Computed values

DFT-HSE06 predicts that N incorporated on the O sublattice adjacent to C incorporated on the O sublattice (NO–CO) in α-Al2O3 (#167) (charge +2, spin 1/2, about C1 symmetry, nucleus: Al with 4 O at 1.78 to 2.06 Å, 1 N at 1.97 Å and 1 C at 2.14 Å, 2.14 Å from the atom with the most spin) has a quadrupole coupling eQVzz/h of ²⁷Al of -7.58 MHz, a field-gradient asymmetry η of 0.66, a net spin on the atom (in its Voronoi cell) of 0.038 electrons, a net p spin on the atom (in its PAW sphere) of 0.007 electrons and a net d spin on the atom (in its PAW sphere) of 0.010 electrons. DFT-HSE06 predicts that interstitial N (N(i)) in 2H-AlN (charge +1, spin 1, about Cs symmetry, nucleus: Al with 4 N at 1.86 to 1.90 Å, 4.43 Å from the atom with the most spin, mean of 2 alike) has a quadrupole coupling eQVzz/h of ²⁷Al of -2.63 MHz, a field-gradient asymmetry η of 0.88, a net spin on the atom (in its Voronoi cell) of 0.003 electrons, a net s spin on the atom (in its PAW sphere) of 0.001 electrons, a net p spin on the atom (in its PAW sphere) of 0.002 electrons and a net d spin on the atom (in its PAW sphere) of 0.001 electrons.